First-principles data

When gaseous IrHF3 (name: trifluorohydridoiridium) is calculated with binary-encounter-Bethe (BEB) theory on Hartree-Fock orbitals with an ωB97M-V threshold (remark: not checked against measurements; its ionization threshold is unsure; Hartree-Fock's electronic state may differ from DFT's), the peak electron-impact total ionization cross section (TICS) is 7.59 Å² and the electron energy at the ionization cross section maximum is 111 eV.

We ran r2SCAN on rescaled PBEsol geometries on a free-standing [111] nanowire (d = 1.06 nm) of CoAl (Pm-3m) (38-atom Al19Co19 repeat unit, axial transport at 300 K) (remark: not checked against measurements) and found that its ballistic electrical conductance for a chemical potential shift of -0.2 eV is 3.73 G₀, its ballistic electrical conductance for a chemical potential shift of -0.1 eV is 4.58 G₀, its ballistic electrical conductance for a chemical potential shift of +0.1 eV is 7.01 G₀ and its ballistic electrical conductance for a chemical potential shift of +0.2 eV is 7.06 G₀.

We ran rev-vdW-DF2 on Mo(CH2CHCH2)Cp(CO)2 adsorbed on Mo(110) precovered with 4.6 H per nm² (surface cell area 1.75 nm²) (remark: this method missed its lab check on clean surfaces; a bond is so stretched that an adsorbate may be little more than its pieces; an adsorbed state may be short-lived) and found that its adsorption energy ΔE_ads (exothermic negative) is -5.10 eV.

When the initial uptake of (1-ethyl-1,4-cyclohexadiene)(ethylbenzene)ruthenium after the inhibitor acetylacetone (enol) (100 Pa; a layer with a one-molecule gap in each cell wherever it stays) on bare Ru(0001) surface versus a methylated amorphous SiO2 surface used to model SiOCH, with 2.8 Si-CH3 and 1.4 OH per nm² (at 10 Pa precursor) is calculated with transition-state theory on r2SCAN+rVV10 (no better than guessing on published processes) (remark: this method missed its lab check on sticking probabilities; first steps on ideal surfaces, not a film's selectivity; one patch of a glass that a learned potential made; the limits are for a further step that takes 1 s or no time; the slab may have a lower form; this approach missed its lab check on selectivity; uptake on Ru(0001) is rough; uptake on SiOCH may be too low), the lower limit of log10 of the uptake-rate ratio Ru(0001)/SiOCH at 150 °C is -4.9, the lower limit of log10 of the uptake-rate ratio Ru(0001)/SiOCH at 250 °C is -3.5, the lower limit of log10 of the uptake-rate ratio Ru(0001)/SiOCH at 350 °C is -2.6, the upper bound of log_10(r_Ru(0001)/r_SiOCH), r = uptake rate, at 150 °C is -2.8, the upper bound of log_10(r_Ru(0001)/r_SiOCH), r = uptake rate, at 250 °C is 0.6 and the upper bound of log_10(r_Ru(0001)/r_SiOCH), r = uptake rate, at 350 °C is 2.2.

We ran optB88-vdW//rev-vdW-DF2 on CO adsorbed on Si-terminated TaSi2(10-12) (remark: the same calculation in rev-vdW-DF2 missed its lab check on binding energies) and found that its Gibbs free energy change on adsorption (harmonic) at 200 °C and 10 Pa is -0.24 eV, its Gibbs free energy change on adsorption (harmonic) at 300 °C and 10 Pa is -0.01 eV and its Gibbs free energy change on adsorption (harmonic) at 400 °C and 10 Pa is 0.22 eV.

When the gas-phase reaction PbEt4 → PbEt3 + Et is calculated with PBE0-D3(BJ), the r(Pb-C), leaving ligand, reactant geometry is 2.246 Å, the total WMBO to the leaving ligand is 0.84, the relaxed bond stiffness (inverse compliance) of the bond being cleaved is 169 N/m, the net Bader charge on the leaving group in the reactant is -0.29 e and the bond snapping energy (electronic, unrelaxed fragments) is 260 kJ mol⁻¹.

When the aqueous cleavage of the Ge-S bond of GeH2(OH)-SGeH3 (a cluster model of GeS2) by HBr (3 further explicit waters, etchant at 1 mol/L, its parts already together, direct path with no adduct) is calculated with ωB97M-V/C-PCM//B3LYP-D4 (remark: this method missed its lab check), the Gibbs free energy barrier at 25 °C (largest rise from the reactants or any preceding minimum) is 75.6 kJ mol⁻¹ and the per-bond log10 TST rate (rate in s⁻¹) for 1 M preassociated etchant at T = 25 °C is -0.5.

When the reaction RhCl* → Rh* + Cl* on Rh(111) is calculated with harmonic transition-state theory on optB88-vdW//rev-vdW-DF2 (remark: the same calculation in rev-vdW-DF2 missed its lab check on barriers), the log10 k_fwd (s⁻¹) at 200 °C is 9.7, the log10 k_fwd (s⁻¹) at 300 °C is 10.2, the log10 k_fwd (s⁻¹) at 400 °C is 10.6 and the log₁₀(k_−1/s⁻¹), reverse step, per site with θ = 1 for each reacting adsorbate, T = 300 °C is 10.8.

We ran PBEsol on r2SCAN+rVV10 geometries on a free-standing (111) film of 5 cation layers cut from polar orthorhombic (Pca21) Hf0.5Zr0.5O2 (polar axis c, Hf and Zr in alternate planes, at -1.5% biaxial strain, bare) (remark: not checked against measurements) and found that its energy of the bulk counterpart under the same strain above the strain-free bulk P21/c phase is 70.5 meV per cation and its vacuum level (VL) offset of the +P face with respect to the −P face is -1.96 eV.

We ran B2GP-PLYP-D3(BJ)//ωB97X-D3(BJ) on the gas-phase ion-pair formation e⁻ + Ga(tBu)2 → Ga(tBu)⁺ + tBu⁻ + e⁻ (remark: not checked against measurements) and found that its reaction threshold energy from thermochemistry at 0 K is 7.94 eV.

When 2H-phase MoSe2 (P63/mmc) with 2% Nb-for-Mo substitution (dopant concentration 3.2×10²⁰ cm⁻³) (layered bulk, neutral dopants in a periodic supercell, undoped r2SCAN+rVV10 lattice parameters, without SOC) is calculated with TASK on r2SCAN+rVV10 geometries (remark: not checked against measurements), the band velocity at the Fermi surface normalized to the undoped band's (corrected for the dopant array's band folding) is 0.97, the spectral weight retained by the unfolded band at EF is 82 %, the Nb character of the band at the Fermi surface is 4.5 % and the host band weight on the substitution site before doping (at the Fermi surface) is 1.4 %.

When rutile-type TiO2 with 1 substitutional Ca on the Ti sublattice and 1 vacancy on the O sublattice per 16-formula-unit cell (lowest arrangement found, stress-free, space group Fmm2, the ideal rutile cell's axes a ≤ b) is calculated with PBEsol (remark: the same calculation in PBEsol on the r2SCAN+rVV10 structure missed its lab check; the rutile cell can't hold a distortion that may lower it), the high-frequency dielectric constant along a is 6.40, the ε∞ (E ∥ b) is 6.40 and the ε∞ (E ∥ c) is 7.58.

When a C atom (bonded to H, 2 C and Ru; one of 4 alike) of intact adsorbed (benzene)(1,3-cyclohexadiene)ruthenium on clean RuAl(110) surface (at a coverage of 1.00/nm²) is calculated with r2SCAN ΔSCF on r2SCAN+rVV10 geometries (remark: its lab check passed, but had no case like this; partly dissociated, with a bond stretched by over 18%; at best metastable, as a reacted form is lower), the Fermi-referenced C 1s XPS binding energy calibrated to a single measured peak is 284.35 eV.

We ran r2SCAN + Landauer transport on the Σ41 (540)[001] symmetric tilt grain boundary in rock-salt TiN (remark: this method missed its lab check on pure metals' clean boundaries; a lower structure may exist; may not be converged) and found that its area-normalized resistance is 0.639 fΩ m², its average reflection probability R is 44.6 % and its G/A (Landauer) is 0.6967 ×10¹⁵ S/m².

We ran LDA on wurtzite AlN with Mg on 8.33% of the cation sites and V on 4.17% of the cation sites (stress-free, one quasi-random Al42Mg4V2N48 cell) (remark: not checked against measurements) and found that its a lattice parameter is 3.113 Å and its cell length c is 4.956 Å.

We ran rev-vdW-DF2 on CH3N(CH2)CH2C(CH2)O_ads on copper (111) and found that its q_Bader(ads) is -0.74 e, its ΔΦ_ads at an area of 0.9 nm² per adsorbate is -1.17 eV and its top harmonic vibrational frequency of the adsorbed species is 3102 cm-1.

When the reaction O-Si(nPr)Cl2* + H2O → O-Si(nPr)Cl(OH)* + HCl (co-reactant's ligand exchange; following O-H* + Si(nPr)Cl3 → O-Si(nPr)Cl2* + HCl; the grafted Si is bonded to one O of the surface) on α-cristobalite SiO2(101) with single silanols (one OH per surface Si) at 4.9 per nm² (1.63 nm² surface cell) is calculated with rev-vdW-DF2//r2SCAN+rVV10 (remark: not checked against measurements), the E_ads of the unreacted molecule (negative = bound) is -0.54 eV, the E(separated products) − E(separated reactants) is -0.27 eV, the E_rxn at the most stable site found (separated products vs. separated reactants) is -0.33 eV, the energy of the adsorbed products relative to the separated reactants, before desorption is -0.73 eV and the energy needed to release the adsorbed product into the gas phase is 0.46 eV.

We ran PBEsol on an O-site vacancy complexed with a Cl dopant on an O site in theta-Al2O3 (ground-state configuration along the migration path) (remark: not checked against measurements) and found that its trace of the relaxation volume tensor for q = +3, EF at the VBM is 10.6 Å3 and its relaxation volume for q = +3, EF at the CBM is 32.1 Å3.

When Sb substituting for one Ti atom at a depth of 1.3 Å in Al-terminated γ-TiAl(110) (4-atom cell indexing) is calculated with rev-vdW-DF2, the h_Sb above the clean-surface top atomic plane is -0.81 Å, the off-site relaxation distance of antimony is 0.50 Å, the closest antimony–titanium contact distance is 2.77 Å, the closest antimony–aluminum contact distance is 2.84 Å, the Sb Bader charge is -1.26 e and the maximal displacement magnitude among host atoms is 0.31 Å.

We ran r2SCAN on a K dopant on a C site in 3C-SiC (q = +3) and found that its K off-centering distance d_off is 0.00 Å.

When Mg and Hf co-doped wurtzite AlN (8.33% and 8.33% of cation sites, respectively) ((0001) thin film under 0% biaxial strain, one quasirandom Al40Mg4Hf4N48 supercell) is calculated with HSE06 on r2SCAN+rVV10 geometries (remark: this method missed its lab check), the theoretical VBM–CBM gap (counting any defect levels) is 3.95 eV.

When an oxygen–hafnium divacancy in HfO2 (Pca21) (charge -1, spin 1/2, on the O site with 3 Hf at a mean 2.10 Å, about C1 symmetry, nucleus: O with 3 Hf at 2.09 to 2.10 Å, 2.71 Å from the atom with the most spin) is calculated with r2SCAN on HSE06 geometries (remark: this charge is never the stable one; the electron may be partly the host's own), the oxygen-17 quadrupole coupling constant (QCC) is 1.33 MHz and the Voronoi spin population of the atom is 0.024 electrons.

We ran ωB97M-V/C-PCM//B3LYP-D4 on the oxidation of the Si–Ge bond in Si(OSiH3)3-GeH3 (a cluster model of native-oxide-covered SiGe) by aqueous H2O2 (multistep oxidation in 1 M etchant with 3 extra explicit solvent waters) (remark: this method missed its lab check; ωB97M-V's barriers for Ge and SiGe are far above those from measured etch rates) and found that its Gibbs free energy barrier at 25 °C (largest rise from the reactants or any preceding minimum) is 115.7 kJ mol⁻¹ and its base-10 logarithm of the per-bond Eyring rate in s⁻¹ at 25 °C and an etchant concentration of 1 mol L⁻¹ is -7.5.

When Cd3In (Pm-3m) is calculated with r2SCAN (remark: not checked against measurements; the lattice has imaginary phonons at 295 K in one or more functionals), the total Fermi surface area, summed over both spins is 35.6 Å⁻², the ⟨vF⟩ is 15.8 ×10⁵ m/s and the Fermi-level DOS per atom is 0.325 states/(eV atom).